DFT results

Formula, Case, Functional, Remark, EB(Ru 3d5/2) − EB(substrate Ru 3d5/2) [eV], ΔBE_initial(Ru 3d5/2) vs. substrate peak [eV], Relaxation contribution to the Ru 3d5/2 chemical shift with respect to the substrate peak [eV]
"bare, unpassivated (110) RuAl", "surface Ru atom (bonded to H, 6 Al and 4 Ru; 0.1 Å above the adsorbate-free surface's top heavy atom; one of 2 alike) beside reacted BuSH (split into C4H9S (on Ru) and H (on Ru)), areal coverage of 1.00 per square nanometer", r2SCAN ΔSCF on r2SCAN+rVV10 geometries, "its lab check passed, but had no case like this; other products may be lower", -0.06, 0.03, -0.09